Cu (space group Fm-3m), magnesium as a solute on the (111) face, Mg adatom at an fcc hollow site on the terrace, unreconstructed vicinal (557) surface, A-type steps, terrace width 12.4 Å, one Mg per 7.6 Å of step length | GGA-PBEsol (remark: not checked against measurements; on a coarse k-mesh) | energy above the most favorable adatom position on the terrace: 0.00 eV
Ir (space group Fm-3m), solute Sn on the (111) surface, unreconstructed, with the B step (close-packed, with a triangular microfacet), on the vicinal (332) surface with terraces 12.5 Å wide, one Sn per 8.1 Å of step, with Sn as an adatom on the terrace, in an fcc hollow | GGA-PBEsol (remark: not checked against measurements; on a coarse k-mesh) | energy above the most favorable adatom position on the terrace: 0.01 eV